Simulation summary

La3LuTe2SeS (Pm) was studied in LDA (remark: doubtful: it includes the strain energy of another functional's geometry), where its ΔH_mix relative to La4Te2SeS (P2/m) and Lu4Te2SeS (P2/m) equals 13.80 meV per atom.

LaLu3Te2SeS (Pm, #6) was studied in LDA (remark: doubtful: it includes the strain energy of another functional's geometry), where its ΔH_mix relative to La4Te2SeS (P2/m) and Lu4Te2SeS (P2/m) equals 13.85 meV per atom.

Within AM05, La2Lu2Te2SeS (P2/m) (remark: doubtful: it includes the strain energy of another functional's geometry) is found to have a ΔH_mix relative to La4Te2SeS (P2/m) and Lu4Te2SeS (P2/m) of 73.12 meV per atom.